DFT results

cubic GaAs, Sn substituting for As (Sn(As)), charge 0, spin 1/2, about C1 symmetry, nucleus: As with 4 Ga at 2.45 to 2.47 Å, 3.99 Å from the atom with the most spin
functional: r²SCAN on HSE06 geometries
remark: probably depends on the cell's size; sensitive to the k-mesh; rough, as it's sensitive to the k-mesh
⁷⁵As nuclear quadrupole coupling constant: -4.70 MHz